Calculated properties

formula & symmetry & case & method & result \\
\hline
one Sc atom on free-standing monolayer 1H-WSe2 with two neighbouring Se vacancies in the upper face & - & where it lands from below & r²SCAN+rVV10 & Q$_{B}$(Sc) 1.38 e; Hirshfeld atomic spin moment, Sc 0.78 Bohr magnetons; total magnetisation 1 Bohr magnetons; distance of closest approach between Sc and Se atoms 2.52 angstrom; distance of closest approach between Sc and W atoms 3.22 angstrom \\
titanium disilicide (TiSi$_{2}$) & Fddd & Sc dopant on a Si site (ScSi) & r2SCAN & net Bader charge of scandium 1.30 e; local magnetic moment on Sc 0 Bohr magnetons; relaxation volume ΔV$_{rel}$ 11.2 Å³; shortest scandium-silicon distance 2.66 angstrom; shortest scandium-titanium distance 2.69 angstrom \\